{"formula": "Mn1 S12 Ti6", "sg": "C2/m", "xc": "DFT-r2SCAN", "site moments (Mn) [μB]": 4.12}
{"formula": "Ag1 Au5 Y6", "sg": "Cmmm", "xc": "DFT-r2SCAN", "absorption of a small sphere in water (400 to 700 nm) [μm²/μm³]": 31, "absorption of a small sphere in water (700 to 1350 nm) [μm²/μm³]": 6.5}
{"formula": "Gd1 Mn4 Pa1 Si4", "sg": "P4/mmm", "xc": "DFT-r2SCAN", "resistivity times mean free path along worst axis [×10⁻¹⁶ Ω m²]": 31.6, "spin polarisation of current [%]": -2}
{"formula": "CsTlUCl6", "sg": "P-31c", "xc": "r2SCAN+U", "magnetisation [T]": 0.071}